Task: estimate the r2SCAN on HSE06 geometries result for Be on Ga's site next to interstitial Li in beta-Ga2O3 (C2/m) (charge +1, spin 1/2, on the Ga site with 4 O at a mean 1.84 Å, about Cs symmetry, nucleus: Be with 3 O at 1.56 to 1.58 Å and 1 Li at 2.34 Å, part of the defect, 2.74 Å from the atom with the most spin).
Answer: ⁹Be isotropic hyperfine interaction constant a 0.55 MHz, ⁹Be anisotropic hyperfine parameter b (A∥ = a + 2b) -0.34 MHz, ⁹Be quadrupole coupling constant 1.96 MHz and N↑ − N↓ in the atom's Voronoi cell -0.004 electrons

Q: What does HSE06 give for the H–Be complex (H_i–Be_C) in C (Fd-3m, #227) (charge 0, spin 1/2, about Cs symmetry, nucleus: Be with 1 H at 1.25 Å and 4 C at 1.58 to 1.87 Å, part of the defect, 1.8 Å from the atom with the most spin) (remark: probably depends on the cell's size)?
A: The ⁹Be isotropic hyperfine interaction constant a is 1.07 MHz, the ⁹Be anisotropic hyperfine parameter b (A∥ = a + 2b) is -2.88 MHz, the ⁹Be quadrupole coupling constant is -2.54 MHz, the η_EFG is 0.38, the N↑ − N↓ in the atom's Voronoi cell is 0.075 electrons and the atomic s spin population ρ_s (PAW sphere) is 0.001 electrons.